Calculated properties

[RPBE//rev-vdW-DF2] atomic H adsorbed on Ru(0001) precovered with 1.3 PhEt per nm², 1.59 nm² cell, PhEt: ethylbenzene (remark: the same calculation in rev-vdW-DF2 missed its lab check on clean surfaces; the clean surface's cell may differ in width): E_ads − E_ads(clean surface), positive if weaker = 0.03 eV
[r2SCAN+rVV10//rev-vdW-DF2] Mo(N(CH3)2)4 adsorbed on Mo(110) precovered with 4.6 O per nm², simulation cell of 1.75 nm² in the surface plane (remark: the same calculation in rev-vdW-DF2 missed its lab check on clean surfaces; an adsorbed state may be short-lived): E_ads − E_ads(clean surface), positive if weaker = 0.39 eV